First-principles data

electron-impact ion-pair formation from gas-phase In(SH) giving In⁺ + SH⁻; ωB97M-V//ωB97X-D3(BJ) (remark: not checked against measurements); thermochemical reaction threshold ΔE(0 K): 6.69 eV
amorphous HfO2 with 6.7 OH per nm², benzaldehyde adsorbed, 1.19 nm² cell; transition-state theory on optB88-vdW//r²SCAN+rVV10 (remark: not checked against measurements; one patch of a glass that a learned potential made); Arrhenius activation energy for molecular desorption (250 °C): 1.27 eV; log10[k_des,mol (s⁻¹)] at 150 °C: 2.8; log10[k_des,mol (s⁻¹)] at 250 °C: 5.7; log10[k_des,mol (s⁻¹)] at 350 °C: 7.7; log10[k_des,mol (s⁻¹)] at 450 °C: 9.1
beta-Si3N4, defect pair of Si on the N site and the N vacancy, 3-fold Si-coordinated N site (mean distance 1.73 Å) and 3-fold Si-coordinated N site (mean distance 1.74 Å), total magnetic moment 1 μB for q = +1 and 0 μB for q = 0, metastable configuration for q = +1; DD-r²SCAN; offset ΔQ of the potential energy curve minima for charge states +1 and 0: 1.77 amu^½ Å; maximum atomic displacement between charge states +1 and 0: 0.17 angstrom
OsAl (Pm-3m, No. 221), B in an interstitial position, in 1 bar B2H6 + 1 bar H2, provided no compound precipitates; RPBE on rescaled r²SCAN geometries (remark: not checked against measurements; beyond the dilute limit, so only a formal value); log10 of the equilibrium concentration of dissolved B in atoms per host atom at 400 °C: -1.9; log10 of the equilibrium concentration of dissolved B in atoms per host atom at 800 °C: 0.8